Calculated properties

We ran r2SCAN on DyOsB4 (Pbam) and found that its V<sub>zz</sub> at the Os nucleus is 6.95 ×10²¹ V/m², its η<sub>Q</sub>(Os) is 0.50, its size of the Os NMR quadrupolar coupling C<sub>Q</sub> is 145 MHz and its Os NQR frequency ν<sub>NQR</sub> (highest line) is 75.3 MHz. When Pt<sub>2</sub>AgSi<sub>4</sub> (R-3m) is calculated with r2SCAN, the V<sub>zz</sub> at the Pt nucleus is 14.1 ×10²¹ V/m² and the η<sub>Q</sub>(Pt) is 0.00. When Mg<sub>13</sub>Au<sub>2</sub> (P-1) is calculated with r2SCAN, the V<sub>zz</sub> at the Au nucleus is -5.63 ×10²¹ V/m², the η<sub>Q</sub>(Au) is 0.70, the size of the Au NMR quadrupolar coupling C<sub>Q</sub> is 74.5 MHz and the Au NQR frequency ν<sub>NQR</sub> (highest line) is 40.2 MHz. When Pd<sub>4</sub>Cu<sub>4</sub>Au (I4/mmm) is calculated with r2SCAN, the V<sub>zz</sub> at the Au nucleus is -5.15 ×10²¹ V/m², the η<sub>Q</sub>(Au) is 0.00, the size of the Au NMR quadrupolar coupling C<sub>Q</sub> is 68.1 MHz and the Au NQR frequency ν<sub>NQR</sub> (highest line) is 34.0 MHz.